1. amorphous InGaZnO4 of low density (4.75 g/cm³), O atom (bonded to 1 Ga and 2 Zn; 2.62 Å from the defect) at interstitial H (charge -1; as H on metal; nearest metals Zn at 1.6 Å, In at 2.1 Å, Zn at 2.1 Å, Ga at 3.0 Å and In at 3.2 Å): r²SCAN (remark: not checked against measurements; a learned potential made the glass; usually not the lowest form at this charge; without the cell's charged background, about 0.2 eV higher per unit of positive charge; with the core hole its sign may differ) initial-state O 1s core-level shift (CLS) from the mean O binding energy in the defect-free film -0.11 eV, ΔEB(O 1s, initial state) with respect to the same site in the defect-free cell -0.24 eV